At the PBEsol level, AlRu2B2 [No. 127] shows a lowest ω_opt(Γ) (< 0 if imaginary) of 95.18 cm⁻¹.